We ran M08-HX on Hg3K3Rb3Te2Se [Imm2, no. 44] (under 1 GPa pressure) and found that its theoretical band gap is 4.5 eV.

We ran HSE06 on NiCd5O6 [C2/m, no. 12] and found that its theoretical band gap is 1.1 eV.

When Ag4Zn2SnGeS8 [P1] is calculated with BEEF-vdW, the theoretical band gap is 0.9 eV.

When VMo2C [P6_3/mmc, no. 194] is calculated with PBEsol+DMFT, the theoretical band gap is 0.0 eV.

When V2ScB6 [P6/mmm, no. 191] is calculated with optB88-vdW, the theoretical band gap is 0.0 eV.

We ran r2SCAN+D3(BJ) on SnBaLiNaO4 [I-4, no. 82] and found that its theoretical band gap is 3.3 eV.

When NaSrBa2 [Cmmm, no. 65] (fixed Ba2SrCa cell) is calculated with HSE06, the theoretical band gap is 0.0 eV.

When CuPt3Ti4 [Pmmm, no. 47] is calculated with r2SCAN, the theoretical band gap is 0.0 eV.

We ran r2SCAN on Pd3Sc2Mg [P4/mmm, no. 123] (under 5 GPa pressure) and found that its theoretical band gap is 0.0 eV.

When Zn3Cd2Se2Te3 [R3m, no. 160] is calculated with PBEsol+U, the theoretical band gap is 0.3 eV.

We ran HSE06 on Y2Se3 [P2_1/m, no. 11] (fixed Bi2Se3 cell) and found that its theoretical band gap is 2.3 eV.

We ran HSE06 on SiSn [P6_3mc, no. 186] ((0001) in-plane biaxial strain of +1%) and found that its theoretical band gap is 0.8 eV.

We ran DD-r2SCANH on PbLaSbO6 [P312, no. 149] (under 15 GPa pressure) and found that its theoretical band gap is 5.1 eV.

We ran HSE06 on Tl2YLaS4 [P2/m, no. 10] and found that its theoretical band gap is 2.2 eV.

We ran HSE06 on Ga2AsBi [R3m, no. 160] and found that its theoretical band gap is 0.0 eV.

We ran PBE0-1/3+SOC on In3Ga5As8 [R3m] (on the lattice of In3Ga5P8) and found that its theoretical band gap is 2.2 eV.